DFT results

LaInAlGe<sub>2</sub> (space group P3m1) was studied in DFT-PBEsol, where its average volume per atom equals 23.7 Å³ per atom.

TaNb<sub>2</sub>Si<sub>2</sub> (space group P4/mbm) was studied in DFT-r2SCAN, where its lattice parameter along the a axis equals 6.708 Å, its c equals 3.504 Å, its D<sub>calc</sub> equals 8.907 g/cc and its average distance from each atom to its closest neighbor equals 2.531 Å.

Sr<sub>5</sub>Se<sub>4</sub>Te (space group I4/m) was studied in DFT-HSE06, where its lowest zone-center optical phonon frequency (negative if imaginary) equals 65.44 cm^-1.

Within DFT-r2SCAN, Cd<sub>3</sub>Hg<sub>2</sub>S<sub>5</sub> (space group R3m) is found to have a lowest zone-center optical phonon frequency (negative if imaginary) of 19.89 cm^-1.